Calculated properties

| formula | symmetry | system | functional | remark | result |
|---|---|---|---|---|---|
| gas-phase dissociative electron attachment e⁻ + Ru(Me-amd)(CO)2 → Ru(CO)2 + Me-amd⁻ | - | Me-amd: N,N'-dimethylacetamidinato | B2GP-PLYP-D3(BJ)//ωB97X-D3(BJ) | not checked against measurements | 0 K thermochemical limit for the reaction 2.25 eV |
| pair of neutral Co and Zr atoms in vacuum | - | lowest electronic state found | scalar-relativistic r2SCAN | - | HOMO energy at 0.6 Å -3.06 eV; HOMO energy at 0.7 Å -3.00 eV; HOMO energy at 0.8 Å -2.92 eV; HOMO energy at 0.9 Å -3.01 eV; HOMO energy at 1 Å -3.13 eV; HOMO energy at 1.1 Å -3.20 eV |
| 4H-SiC | P63mc | O-P pair (O_C–P_C), 4H polytype, charge +1, on the C site with 4 Si at 1.89 Å, atom: Si with 2 C at 1.86 to 1.87 Å, 1 P at 2.24 Å, 1 O at 2.35 Å and 1 Si at 2.51 Å, 2.2 Å from the defect | HSE06 ΔSCF on r2SCAN geometries | such values missed their lab check; the frozen core may make Si's shifts 10 to 20% too large | Si 2p core-level shift relative to the same site in the perfect crystal 0.02 eV; ΔE_B(Si 2p) relative to the perfect-crystal Si site average 0.03 eV |
| InGaZnO4 | P2/m | substitutional Mn impurity at the Ga site (Mn_Ga), with its cations ordered, net spin 2 μB at charge +2 and 3 μB at charge +1 | DFT-r2SCAN | one charge would lose its carrier to a band; from an extrapolated curve; such values missed their lab check | Franck–Condon energy E_FC in final charge state +2, from the ground-state geometry of initial charge state +1 0.83 eV; electron–phonon coupling strength (Huang–Rhys factor) in charge state +2, from the geometry of charge state +1 22 |
| bare (100) face of TiN | - | reaction [C4H9S]* + SiH2I2 → I* + [C4H9S]SiH2I at a full inhibitor layer of butanethiol (bound by BuSH → C4H9S* + ½ H2; 5.6 per nm²), 1.78 nm² cell, gas at 10 Pa | transition-state theory on optB88-vdW//r2SCAN+rVV10 | not checked against measurements; a higher saddle may lie on the way; an unconfirmed saddle; other bonds change too; the reference layer relaxed to a lower form; with estimated vibrations | Arrhenius activation energy of the reaction from the adsorbed state at 400 °C 1.79 eV; log10 of the rate constant from the adsorbed state in s⁻¹ at 400 °C 0.0; log10 of the reverse rate constant in s⁻¹ at 400 °C 2.4; lg of the reactive collision probability at the surface at 400 °C -15.0 |
| bond breaking in a free SiH molecule to give neutral Si and H atoms | - | - | PBE0-D3(BJ)//ωB97X-D3(BJ) | not checked against measurements | bond dissociation energy at 0 K 2.97 eV |
| HI adsorbed on the Ni(111) surface | - | - | r2SCAN+rVV10//rev-vdW-DF2 | the same calculation in rev-vdW-DF2 missed its lab check on binding energies; some starts fell apart, so it may be short-lived | adsorption Gibbs free energy ΔG_ads(T, p) at T = 200 °C and p = 10 Pa, harmonic approximation 0.40 eV; adsorption Gibbs free energy ΔG_ads(T, p) at T = 300 °C and p = 10 Pa, harmonic approximation 0.61 eV; adsorption Gibbs free energy ΔG_ads(T, p) at T = 400 °C and p = 10 Pa, harmonic approximation 0.83 eV |
| scission of surface-bound Hf(NH)Cl4 into surface-bound HfCl4 and NH on the Hf/N termination of HfN(100) | - | - | rev-vdW-DF2 | this method puts whole depositions too far uphill; the program warned about an electronic state | reaction energy at infinite separation of the adsorbed species 1.02 eV |
| hydrogen interstitial defect in amorphous In-Ga-Zn oxide of metal composition In:Ga:Zn = 1:3:6 | - | 154-atom sample no. 5 | r2SCAN + transition-state theory | a learned potential made the glass; not checked against measurements | H/D diffusivity ratio, D_H/D_D, at 100 °C 5.1; H/D diffusivity ratio, D_H/D_D, at 200 °C 2.8; H/D diffusivity ratio, D_H/D_D, at 300 °C 2.1; H/D diffusivity ratio, D_H/D_D, at 400 °C 1.8 |
| gas-phase ion-pair formation e⁻ + iPr-fmd → (CH3)2CHNCHN⁻ + iPr⁺ + e⁻ | - | parent molecule: the neutral radical of the N,N'-diisopropylformamidinato ligand | B2GP-PLYP-D3(BJ)//ωB97X-D3(BJ) | not checked against measurements | 0 K thermochemical limit for the reaction 8.54 eV |
| decomposition of adsorbed C6H6 to an adsorbed CCHCHCHCHCH ring and an adsorbed hydrogen atom on Mo(110) | - | - | RPBE//rev-vdW-DF2 | not checked against measurements | reaction energy at infinite separation of the adsorbed species 0.23 eV |
| gas-phase reaction SiH2(CH3)2 → SiH2CH3 + CH3 | - | - | ωB97M(2)//PBE0-D3(BJ) | not checked against measurements | reaction enthalpy at 298 K 383.0 kJ mol⁻¹ |
| amorphous gallium zinc oxide with an atomic Ga:Zn ratio of 2:1 | - | Ga atom (bonded to 4 O; 2.84 Å from the defect) at interstitial H (charge +1; as a hydroxyl; nearest metals Ga at 2.4 Å, Zn at 2.5 Å, Ga at 2.7 Å, Ga at 2.8 Å and Zn at 2.8 Å) | DFT-r2SCAN | not checked against measurements; a learned potential made the glass; without the cell's charged background, about 0.2 eV higher per unit of positive charge; with the core hole its sign may differ | Ga 1s binding energy shift without final-state effects, relative to the Ga average in the defect-free film 0.10 eV; initial-state Ga 1s core-level shift (CLS) from the same atom's binding energy in the pristine structure 0.24 eV |
| second transition state in the aqueous cleavage of the Si-H bond of Si(GeH3)2(SiH3)-H (a cluster model of SiGe) by water | - | 3 further explicit waters, in pure water, associative path; at this point: Si-H breaks and 2 H transfers | ωB97M-V/SMD//B3LYP-D4 | - | Wiberg bond order between the central Si and the leaving H 0.41; net atomic charge of the silicon centre from intrinsic atomic orbitals 0.56 e; IAO charge on the leaving H -0.30 e |
| the reaction CNH2* → NH2* + C* on Al/Rh-terminated RhAl(110) | - | - | RPBE//rev-vdW-DF2 | - | activation energy from the adsorbed reactant 1.71 eV |
| scandium-doped wurtzite AlN (25% of cation sites) | - | (0001) film at -3% biaxial strain, one quasi-random Al36Sc12N48 cell, uniform polarization reversal through the layered hexagonal structure | DFT-PBEsol | the same calculation in r2SCAN+rVV10 missed its lab check; real films switch at far lower fields | E_c (intrinsic, max. path slope, forward) 37.6 MV/cm; E_c,int from the path's maximum slope, backward direction 37.5 MV/cm |
| zinc-blende Si0.5Ge0.5 | F-43m | germanium–silicon divacancy (v_Ge–v_Si), an ordered alloy, charge -1, spin 1/2, about C1 symmetry, nucleus: Si with 4 Ge at 2.39 to 2.43 Å, 5.88 Å from the atom with the most spin | DD-PBE0 on HSE06 geometries | the ground state is unsure; sensitive to the k-mesh; the isotropic part lacks core polarization | ²⁹Si a_iso -22.5 MHz; silicon-29 dipolar hyperfine coupling constant (A∥ − A_iso)/2 -5.88 MHz |
| bare (100) face of copper | - | HfCl4 adsorbed on a full inhibitor layer of (dimethylamino)trimethylsilane (bound by SiMe3(NMe2) → SiC5H14N* + ½ H2; 2.0 per nm²), less one molecule per cell,, 1.01 nm² cell, gas at 10 Pa | transition-state theory on optB88-vdW//r2SCAN+rVV10 | not checked against measurements; with estimated vibrations | lg θ_eq for molecular adsorption at 250 °C, with no reactions considered 0.0 |
| gaseous TeMeBr | - | name: bromo(methyl)tellurium | binary-encounter-Bethe (BEB) theory on Hartree-Fock orbitals with an ωB97M-V threshold | not checked against measurements | 70 eV total electron ionisation (EI) cross-section 12.1 Å²; 100 eV total electron ionisation (EI) cross-section 11.2 Å²; 200 eV total electron ionisation (EI) cross-section 8.31 Å²; 500 eV total electron ionisation (EI) cross-section 4.62 Å²; 1000 eV total electron ionisation (EI) cross-section 2.74 Å² |
| amorphous Al2O3 on an amorphous SiO2 substrate | - | O atom (bonded to 3 Al at 1.75 to 1.81 Å; 1.8 Å into the amorphous Al2O3 from the interface) in a stack | r2SCAN ΔSCF on HSE06 geometries | atoms' shifts narrowly missed their lab check; one small model of the interface | O 1s core-level shift with respect to the mean binding energy in the a-Al2O3 interior 0.51 eV |
| gas-phase ligand exchange between CuI and AlCl3 to form CuCl and AlCl2I | - | - | ωB97X-D3(BJ) | - | bond length r(Cu–I) (reactant 1, reacting bond) 2.37 angstrom; MBO(Cu–I) for the reacting bond in the first reactant 1.04; atomic charge of Cu in the first reactant from Hirshfeld population analysis 0.36 e; Al–Cl interatomic distance for the bond undergoing reaction in the second reactant 2.07 angstrom; Mayer bond order of the reacting Al-Cl bond in the second reactant 1.27; aluminum partial charge in reactant 2 (Hirshfeld scheme) 0.54 e |
| amorphous indium zinc oxide with an atomic In:Zn ratio of 1:1 | - | O atom (bonded to 1 In and 3 Zn; 3.61 Å from the defect) at an O vacancy (charge 0; the missing O was bonded to 4 In; nearest metals In at 1.9 Å, In at 2.1 Å, In at 2.2 Å, In at 2.4 Å and Zn at 3.5 Å) | LAK on r2SCAN geometries | such values missed their lab check; a learned potential made the glass; it may ionize in a larger cell; the sign means little, as η is near 1 | ¹⁷O QCC (C_Q) -3.03 MHz |
| Ir(CH2CHCH2)2* + O* → Ir(CH2CHCH2)(CH2CCH2)* + OH* step on the (211) surface of Ir | - | - | rev-vdW-DF2 | - | C-H bond length in the transition state (breaking bond) 1.34 angstrom; length of the forming H-O bond in the transition state 1.29 angstrom; magnitude of the imaginary frequency at the transition state in the rigid-slab approximation 1401 cm⁻¹; net Bader charge of the adsorbate at the transition state -0.90 e; ZPE correction to E_a,fwd -0.12 eV |
| gas-phase reaction HfCl4 + C6H5OH → Hf(OC6H5)Cl3 + HCl | - | second reactant: a molecular model of a phenolic hydroxyl; surface modeled: an oxidised carbon mask, or a resist | transition-state theory with Eckart tunneling on PW6B95-D3(BJ)//ωB97X-D3(BJ) | not checked against measurements | base-10 logarithm of the limiting high-pressure rate constant k_∞ in cm³ molecule⁻¹ s⁻¹ at 100 °C -16.1; base-10 logarithm of the limiting high-pressure rate constant k_∞ in cm³ molecule⁻¹ s⁻¹ at 200 °C -15.7; base-10 logarithm of the limiting high-pressure rate constant k_∞ in cm³ molecule⁻¹ s⁻¹ at 300 °C -15.5; base-10 logarithm of the limiting high-pressure rate constant k_∞ in cm³ molecule⁻¹ s⁻¹ at 400 °C -15.3 |